DFT results

| compound | symmetry | system | functional | remark | room-temperature resistivity [μΩ·cm] |
|---|---|---|---|---|---|
| cubic Si4C3Ge | P-43m | under biaxial strain of +1.5% in the (001) plane | r²SCAN | doubtful | 49 |
| CaCuCN | P4/nmm | - | r²SCAN | - | 39 |
| tetragonal Zr2TiAu | P42/mmc | - | r²SCAN | - | 57 |
| tetragonal HfPt2Ni | P4/mmm | - | r²SCAN | - | 9 |
| rhombohedral Sr2Al3Zn | R-3m | - | r²SCAN | - | 22 |
| MoNiSi | Imma | - | GGA-PBEsol | - | 43 |
| monoclinic ZrNbVN3 | Cm | lattice parameters set to TaNbVN3 values | GGA-PBEsol | - | 28 |
| AgCu2Al | Ama2 | on the lattice of AgCu2Sn | r²SCAN | - | 12 |